DFT results

[DFT-PBE] PtAu (P4/nmm), 2 + 2 superlattice: volume = 17 Å³/atom
[rev-vdW-DF2] GeSb2S4, sheet (remark: doubtful): ionization potential = 5.2 eV
[HSE06@PBE] MoTe2, sheet (remark: doubtful: the step to a band edge, which was taken from another method's bands, may not hold here): electron affinity = 3.3 eV
[DFT-PBEsol] Ag2GaAlSe4 (No. 82): electron effective mass = 0.09 m_e
[DFT-PBEsol] MnCrN2F2 (No. 65), SL with (m, n) = (1, 1): magnetic moment = 0.8 μB/atom
[SevenNet-0 (machine-learned potential)] YIrMg (No. 74): volume = 20 Å³/atom
[WC] Li4TeSeO6 (No. 1), SL with (m, n) = (2, 2): calculated band gap = 3.1 eV
[DFT (LDA)] CdCl2 (cadmium chloride), nanosheet, two monolayers stacked with a 180° twist, chlorine above chlorine: ionization potential = 8.1 eV
[GFN1-xTB (tight binding)] SiGe (No. 57), SL with (m, n) = (2, 2): volume = 23 Å³/atom
[DFT-PBEsol] TiNbCuRuAl4 (No. 115), SL with (m, n) = (2, 2): volume = 15 Å³/atom
[DFT-PBE] HfTiMo2CN3 (No. 156), SL with (m, n) = (1, 1) (remark: doubtful): density of states within about 0.4 eV of the Fermi level = 0.633 states/eV per atom
[PBE+D3(BJ)] ZrTiCl8 (No. 3), SL with (m, n) = (1, 1) (remark: doubtful): hole mass (harmonic mean over directions) = 1.940 m_e
[DFT-PBE] Pt2NiPdSi4 (No. 6), SL with (m, n) = (2, 2): volume = 15 Å³/atom
[DFT-PBEsol] Li2TaSbS6 (No. 146), SL with (m, n) = (2, 2): volume = 19 Å³/atom
[DFT-PBE] ScAu3 (No. 194): formation energy = -0.6 eV/atom
[DFT-PBE] In2TeSe, nanosheet (remark: doubtful): ionization potential = 5.3 eV
[MACE-MPA-0 (machine-learned potential)] Ti4CN (No. 119): volume = 13 Å³/atom
[DFT-PBE] MnFe3Pt2Ni2 (No. 38): calculated band gap = 0.0 eV
[DFT-PBEsol] ZrTi (No. 187), SL with (m, n) = (3, 3): density = 5.923 g/cm³, mean distance to the nearest neighbour = 2.914 Å, lattice constant a = 3.037 Å, lattice constant c = 14.65 Å, mean distance from Zr to its 12 nearest neighbours = 3.087 Å, mean distance from Ti to its 12 nearest neighbours = 2.957 Å
[PBE+D2] ZrCl (zirconium monochloride), nanosheet, two monolayers stacked with a 180° twist, chlorine above chlorine (remark: doubtful): density of states within about 0.2 eV of the Fermi level = 0.243 states/eV per atom
[PW91] γ-TiAl (P4/mmm), 1 + 1 superlattice: resistivity times mean free path, ρλ (along c) = 10.40 10⁻¹⁶ Ω m²
[DFT-PBE] 2H-WSe2 (P63/mmc): electron effective mass = 0.45 m_e
[DFT-PBEsol] CsLu2CAs (No. 99): volume = 32 Å³/atom
[SevenNet-l3i5+D3(BJ) (machine-learned potential)] ScGaInN3 (No. 6), SL with (m, n) = (1, 1): bulk modulus = 148 GPa
[r²SCAN+D3(BJ)] TaNbSeSTe2 (No. 156), SL with (m, n) = (2, 2) (remark: doubtful: the average over energy may be far from the value at the Fermi level itself, and can even change the other way): density of states within about 0.4 eV of the Fermi level = 0.695 states/eV per atom
[vdW-DF] Li2MgAg (No. 123), SL with (m, n) = (1, 1) (remark: doubtful: it relaxed to a cell whose proportions differ from the given one's by over 8%): volume = 18 Å³/atom
[WC] Ag2CuIn (No. 25): density of states within about 0.4 eV of the Fermi level = 0.295 states/eV per atom
[DFT-PBE] CsRbCa2Y2Te6 (No. 38), SL with (m, n) = (1, 1): electron effective mass = 0.85 m_e
[DFT-r2SCAN] HfZrTi2Si4 (No. 2), SL with (m, n) = (2, 2): mean distance from Hf to its 7 nearest neighbours = 2.716 Å
[rSCAN] Bi2Te2Se, nanosheet, bilayer, 0° twist, Te atop Se: electron affinity = 4.6 eV
[DFT-PBE] PdPtGe2 (No. 14), SL with (m, n) = (2, 2): mean distance from Pd to its 10 nearest neighbours = 2.767 Å, mean distance from Pt to its 10 nearest neighbours = 2.770 Å
[PBE+D3(BJ)] SnS2 (tin disulfide), nanosheet, bilayer, 0° twist, S atop Sn: calculated smallest direct gap = 1.567 eV